Q: What does ωB97M-V//ωB97X-D3(BJ) give for the gas-phase dissociation AlCl2(StBu)⁻ → AlCl(StBu)⁻ + Cl (remark: not checked against measurements)?
A: The dissociation energy D_0 is 3.86 eV.

Q: What does r²SCAN+rVV10 give for EtOH adsorbed on bare Ge(100), with buckled dimers (p(2×2)) (undissociated, 0.78 molecules/nm²)?
A: The shortest adsorbate–surface O–Ge distance is 2.12 Å, the largest change in d(C–O) from the free to the adsorbed molecule is 0.039 Å and the largest change in d(O–H) from the free to the adsorbed molecule is 0.010 Å.

Q: What does LAK on r²SCAN geometries give for an O atom (bonded to 1 In and 2 Ga; 3.22 Å from the defect) at an O vacancy holding one H (charge -1; as H on metal; the missing O was bonded to 2 In and 1 Ga; nearest metals In at 1.9 Å, In at 2.5 Å, Ga at 3.1 Å, Ga at 3.7 Å and Ga at 3.8 Å) in amorphous InGaZnO4 (remark: such values missed their lab check; a learned potential made the glass; it may ionize in a larger cell; metals trap two of the electrons, and in HSE06 such forms are almost never as stable as charge +1)?
A: The C_Q(¹⁷O) is 4.43 MHz.

Q: What does RPBE on rescaled r²SCAN geometries give for a freestanding (100) thin film (t = 0.44 nm) of cubic cobalt disilicide (No. 225) (3-atomic-layer slab with two Si-terminated surfaces) (remark: this method missed its lab check on elements' work functions)?
A: The work function is 4.53 eV.

Task: estimate the HSE06 on r²SCAN geometries result for a Zn atom (bonded to 4 O at 1.95 to 2.08 Å) in amorphous In-Ga-Zn-O (In:Ga:Zn = 4:2:3) (quenched structure 2, no defects) (remark: such values missed their lab check; a learned potential made the glass).
Answer: C_Q (e²qQ/h) of ⁶⁷Zn -17.1 MHz

Q: What does r²SCAN on rescaled PBEsol geometries give for a freestanding (111) thin film (t = 0.2 nm) of cubic cobalt (No. 225) (1 atom thick, at 300 K, current in the [1-21] direction) (remark: not checked against measurements)?
A: The conductance per unit width in the ballistic limit is 5.78 G₀/nm, the area-normalized ballistic conductance is 2.21 ×10¹⁵ S/m², the conductance per unit cross section relative to bulk in the ballistic limit is 1.74, the (σ/τ)/(σ/τ)_bulk at equal constant τ is 1.75 and the majority-spin fraction of the ballistic conductance is 28 %.

Task: estimate the rev-vdW-DF2//r²SCAN+rVV10 result for the reaction SiH4(g) → SiH3* + H* (dissociative adsorption) at facing atoms of two dimer rows (bare Si and bare Si) on clean Si(001)-2×1 (2.36 nm² cell) (remark: r2SCAN+rVV10 missed its lab check on barriers; a state with two lone dangling bonds may have a lower, spin-polarized form).
Answer: transition-state energy relative to the adsorbed state 0.04 eV, transition-state energy relative to the separated reactants -0.34 eV, reverse activation barrier E_a(rev) 1.30 eV and overall activation energy, largest rise from any state to a later one 0.04 eV

Q: What does PBE0-D3(BJ)/SMD//B3LYP-D4 with 12 explicit outer waters give for the complex formation equilibrium NH3 + [Co(NH3)5(H2O)]²⁺ ⇌ [Co(NH3)6]²⁺ + H2O in aqueous medium (remark: the same calculation in ωB97M-V/SMD missed its lab check; the method's mean absolute error on like measurements is 2.2 log units; a structure keeps a stray imaginary mode)?
A: The binding constant expressed as log10 K at 25 °C is 0.1.

Task: estimate the DFT (PBEsol) result for Cl_Si in tetragonal pentamolybdenum trisilicide (No. 140) (Si on Wyckoff site 8h) (remark: not checked against measurements).
Answer: formation energy above that of the most favorable Cl site, at the Mo-rich extreme where the formation energy of a native defect falls to zero 0.00 eV, formation energy above that of the most favorable Cl site, at the Si-rich extreme where the formation energy of a native defect falls to zero 1.54 eV and formation energy above that of the most favorable Cl site, for chemical potentials at the middle of their allowed range 0.20 eV

Q: What does rev-vdW-DF2 give for the band of the Si-N stretch of NH2 bonded to Hf and Si (mixed with the motion of the slab's own bonds; 2 modes per cell) at the reacting site after the step N-H* + HfCl4 → N-HfCl3* + HCl on α-cristobalite SiO2(101) slab bearing 4.9 NH2 per square nanometer of surface (lateral cell size 1.6 nm²) (remark: such values missed their lab check in r2SCAN+rVV10; one of several forms of this termination; the product may have lower forms)?
A: The intensity-weighted ⟨ν̃_harm⟩ is 806 cm-1.

Q: What does detailed balance with unit sticking on optB88-vdW//rev-vdW-DF2 give for SiCl3CH3* on Si-terminated HfSi(210) (cell axes b < c < a) (remark: the same calculation in rev-vdW-DF2 missed its lab check on binding energies)?
A: The log10 of the rate constant for desorption in s⁻¹ at 200 °C is 8.4, the log10 of the rate constant for desorption in s⁻¹ at 300 °C is 9.7 and the log10 of the rate constant for desorption in s⁻¹ at 400 °C is 10.6.

Task: estimate the PBEsol ΔSCF on r²SCAN+rVV10 geometries result for a C atom (bonded to 2 H and 2 C; one of 2 alike) of intact adsorbed BuOH on amorphous HfO2 with 6.7 OH per nm² (coverage 0.84 per nm²) (remark: not checked against measurements; one small patch, and a learned potential made the glass).
Answer: core-level C 1s binding-energy shift (relative to C bonded to 2 H and 2 C in gaseous BuOH, 1.52 and 1.52 Å from its heavy neighbours) -0.88 eV

Q: What does RPBE give for the fcc Ir(001) / 6.8 F atoms per nm² / fcc Ir(001) junction (listed from the bottom up, close-packed rows parallel) (remark: the same calculation in r2SCAN missed its lab check; an idealized interface; the parted faces rebuild; a lower structure may exist)?
A: The W_sep at the weakest cut is 2.22 J m-2.

Task: estimate the ωB97M-V//ωB97X-D3(BJ) result for gaseous Sb4 (name: tetraantimony).
Answer: Sb 5p weight in the hole orbital created by vertical ionization 98 % and √⟨r²⟩ of the orbital emptied upon vertical ionization 2.3 Å

Q: What does LAK + defect scattering theory give for Ca_Cu in cubic copper (No. 225)?
A: The residual resistivity per atomic percent in the dilute limit is 4.44 μΩ cm per at.%.

Q: What does LAK on r²SCAN geometries give for an O atom (bonded to 2 In and 2 Zn; 3.36 Å from the defect) at an O vacancy (charge +2; the missing O was bonded to 2 In and 2 Zn; nearest metals In at 1.6 Å, Zn at 2.8 Å, In at 2.8 Å, Zn at 3.2 Å and Zn at 3.2 Å) in amorphous In-Zn oxide (In:Zn = 1:3) (remark: such values missed their lab check; a learned potential made the glass; includes a lasting rearrangement of the glass)?
A: The C_Q(¹⁷O) is -2.31 MHz.

Q: What does transition-state theory on r²SCAN+rVV10 give for the reaction Si-N + HF → Si-F + H-N of one molecule with one Si-N bond in a-Si2N2O (one representative 1.75 Å bond, attacked Si coordinated by 2 O and 2 N, leaving N by 3 Si at 131° and 132° to that bond) (remark: not checked against measurements; a learned potential made the glass; rough, as the saddle's unstable mode wasn't resolved; no tunnelling or back reaction)?
A: The lg A at 25 °C (prefactor A in s⁻¹, incl. ZPVE contribution) is 12.6, the log10 rate coefficient (s⁻¹, molecule already at the bond, 400 °C) is 0.0, the log10 of the reaction rate per bond in s⁻¹ at 400 °C, in equilibrium with the gas at 1 bar is -4.3, the lg A at 400 °C (prefactor A in s⁻¹, incl. ZPVE contribution) is 12.1, the log10 rate coefficient (s⁻¹, molecule already at the bond, 900 °C) is 5.0 and the log10 of the reaction rate per bond in s⁻¹ at 900 °C, in equilibrium with the gas at 1 bar is -0.3.

Task: estimate the LAK on r²SCAN geometries result for a Ga atom (bonded to 4 O; 3.65 Å from the defect) at an O vacancy (charge +2; the missing O was bonded to 2 In and 1 Zn; nearest metals Zn at 2.1 Å, In at 2.4 Å, In at 2.4 Å, Zn at 3.0 Å and In at 3.3 Å) in amorphous In-Ga-Zn-O (In:Ga:Zn = 5:1:6) (remark: such values missed their lab check; a learned potential made the glass; includes a lasting rearrangement of the glass).
Answer: ⁷¹Ga C_Q -17.9 MHz

Q: What does r²SCAN on r²SCAN+rVV10 geometries give for one H2 molecule in hydrogenated a-SiCN containing 39 atom % H (Si36N22C28H54 supercell) (at the bottleneck of one cell, ring of 12 Si, 5 C and 7 N atoms, centered 1.75 Å from the nearest atom of the unperturbed glass, shortest contact H–H 1.87 Å) (remark: not checked against measurements; the glass is a bond-switching model)?
A: The activation energy of permeability (peak of the lowest-barrier path across the glass, gas-phase reference) is 0.73 eV and the bottleneck energy of the easiest diffusion path through the glass, relative to the most stable site is 0.77 eV.

Q: What does RPBE give for the hcp Ru(0001) / C2/m Al8Mo3(010) junction (bottom layer named first, 14:1 surface-cell coincidence, residual strain ≤ 2.4%, close-packed rows at 9° to those of the preceding crystal) (remark: the same calculation in r2SCAN missed its lab check; an idealized interface)?
A: The adhesion work of Al8Mo3 atop Ru is 3.54 J m-2.

Task: estimate the HSE06+rVV10 on r²SCAN+rVV10 geometries result for single Mo atom on freestanding 1T-SnS2 monolayer with one S vacancy in the top S layer (remark: not checked against measurements; from below, a trap on the path costs more to leave; the highest hop lies on one face, not in the crossing).
Answer: ΔE‡ for downward passage through the sheet, relative to the landing site on the upper face 1.07 eV and out-of-plane diffusion barrier across the sheet from the bottom side, from the landing site 1.33 eV

Q: What does B2GP-PLYP-D3(BJ)//ωB97X-D3(BJ) give for dissociative electron capture by gaseous MoCl(NH2) to give Mo(NH2)⁻ and atomic chlorine (remark: not checked against measurements)?
A: The thermochemical threshold at 0 K is 3.98 eV.

Q: What does rev-vdW-DF2 give for Al(C2H5)3_ad on the NiAl(110) facet terminated by both Al and Ni and already bearing C2H5 at a surface density of 3.2 nm⁻² (simulation cell of 0.94 nm² in the surface plane)?
A: The shortest Al-Ni distance (adsorbate Al, surface Ni) is 2.57 Å, the minimum Al-Al bond length between adsorbate and surface is 2.73 Å, the shortest C-Al distance (adsorbate C, surface Al) is 2.32 Å, the longest aluminum-carbon bond length in the adsorbate is 2.18 Å and the maximum C-C bond length within the adsorbate is 1.54 Å.

Q: What does DFT (PBEsol) give for a 4-atom Ag cluster on θ-TaN(0001), with a full layer of NH in the places of the next N (lowest flat-lying form) (remark: an idealized termination)?
A: The shortest Ag-Ag distance in the cluster is 2.62 Å, the shortest distance to a surface H atom is 2.52 Å, the net Bader charge of the cluster is -0.11 e, the cluster-projected net spin moment, Hirshfeld scheme is 0.0 μ_B and the adhesion energy of the cluster to the support, without cluster relaxation energy (positive = attractive) is 0.68 eV.